- amorphous In-Ga-O (In:Ga = 1:5) containing one interstitial O2 molecule, adjacent to a void, where the 0 charge state is a spin-triplet O2 molecule with one O coordinated to In at 2.55 Å and the other to no cation: DD-PBE0 (remark: a learned potential made the glass; not checked against measurements, and a related check on crystals missed; one site in one model; includes a lasting rearrangement of the glass) effective U parameter (correlation energy) 0.38 eV
- H interstitial near the HfO2/GaN(0001) interface, 2.5 Å inside GaN from interface 1, where its (0001) Ga face meets HfO2, bonds to 1 N in charge state +1 and to 3 Ga in charge state -1: HISS (remark: one site in one model; the same calculation in HSE06 missed its lab check) effective correlation energy U_eff at charge state 0 -1.99 eV
- V_Al near the interface of coherently strained Al0.25Ga0.75N on GaN(0001), 3.5 Å into the Al0.25Ga0.75N from interface 2, the N-face (000-1) of GaN against Al0.25Ga0.75N, site bonded to 4 N: TASK (remark: one site in one model; the defect moves or rebonds away from this site; the same calculation in HSE06 missed its lab check) effective correlation energy U_eff at charge state +3 1.12 eV
- O interstitial near the interface of noncrystalline SiO2 on noncrystalline InGaZnO4 (model 2), 0.4 Å deep in the amorphous SiO2 measured from interface #2, number of bonds: 2 to O for charge +2 e, 1 to Si and 2 to Zn for charge -2 e: HSE (remark: one site in one model; includes a wider rearrangement of the stack; this method missed its lab check) effective correlation energy U_eff at charge state 0 0.21 eV